formula & system & method & remark & ground-state Bader charge of Ta [e] & Bader atomic charge q(Ta) in the core-hole final state, hole charge counted [e] \\
\hline
bare cubic TaN(100), distorted & surface Ta atom (bonded to 5 N, and to O and C of the adsorbate; 0.6 Å below the adsorbate-free surface's top heavy atom; one of 2 alike) beside intact adsorbed W(CO)6, coverage 0.65 per nm² & r2SCAN on r2SCAN+rVV10 geometries & the thin slab distorts; the surface is metastable, as it has a lower form; a lower magnetic state wasn't used & 2.06 & 1.55 \\
clean Ta(110) & surface Ta atom (bonded to H and 10 Ta; level with the adsorbate-free surface's top heavy atom) beside reacted SiH2I2 (split into SiH (on Ta), H (on Ta) and 2 × I (on Ta)), θ = 0.81 nm⁻² & r2SCAN on r2SCAN+rVV10 geometries & other products may be lower & 0.09 & -0.61 \\